Simulation summary

| compound | space group | system | method | remark | total magnetic moment per atom [μB/atom] | experiment |
|---|---|---|---|---|---|---|
| Co3Mo4NiRh8 | Cm | - | vdW-DF-cx | - | 0.1 | - |
| CdNi7 | Fm-3m | - | PBEsol+SOC | doubtful | 0.4 | - |
| Au2Co2O6Te | C2/m | +3% biaxial strain in the (010) plane | OFR2 | - | 0.5 | - |
| CrFe2Al | F-43m | - | LDA | doubtful | 0.7 | CrFe2Al (L2_1, Fm-3m): saturation moment per atom 0.417 μB |